Calculated properties

| Crystal | Symmetry | Case | Method | Remark | E_vac − E_CBM [eV] |
|---|---|---|---|---|---|
| ordered Rb₀.₅K₀.₅C | Pnma | (010) surface, 5.7 Å thick | hybrid DFT (HSE06) | - | 0.68 |
| SrPdF₆ | R-3m | (11-20) surface, 3.6 Å thick | hybrid DFT (HSE06) | - | 5.44 |
| BeZn₄Se₃Te₂ | Imm2 | (100) surface, 8.1 Å thick | DFT-PBEsol | - | 3.57 |
| LiCaCoH₆ | F-43m | (110) surface, 7.1 Å thick | HSEsol | - | 2.42 |
| Fe₂P₂O₇ | P2₁/c | (010) surface, 9.8 Å thick | DFT-PBEsol | - | 4.25 |
| Ba₂PN₃ | P-1 | (001) surface, 18.8 Å thick | hybrid DFT (HSE06) | - | 0.91 |
| imiterite (Ag2HgS2) | P21/c | (010) surface, 11.8 Å film | r²SCAN+SOC | - | 4.50 |
| AlBN2 | Pc | (010) surface, 5.6 Å film | DFT-PBEsol | - | 2.46 |
| ZrSeTe | - | two-dimensional crystal | hybrid DFT (HSE06) | doubtful | 4.72 |
| ordered Cd₀.₂Zn₀.₈S₀.₈Se₀.₂ | I-4m2 | (100) surface, 3.9 Å thick | hybrid DFT (HSE06) | - | 3.11 |
| ordered Cd₀.₇₅Hg₀.₂₅S₀.₇₅Se₀.₂₅ | Cm | (010) surface, 6.3 Å thick | DFT-PBEsol | - | 4.19 |
| RbMnVCl₆ | P312 | (11-20) surface, 12.6 Å thick | DFT (r2SCAN) | - | 5.68 |